DFT results

Experimentally, SrC2 (tetragonal, I4/mmm) has a density of 3.2 g/cm³. At the DFT (r2SCAN) level, triclinic strontium acetylide (SrC2) (P-1, No. 2) shows a ρ of 3.63 g cm⁻³ and an atomisation energy per atom of 5.76 eV per atom.

According to DFT (r2SCAN), orthorhombic W2MoN6 (Cmcm, No. 63) has a ρ of 10.65 g cm⁻³, a ΔE vs. competing phases of 80 meV/atom and an atomisation energy per atom of 5.97 eV per atom.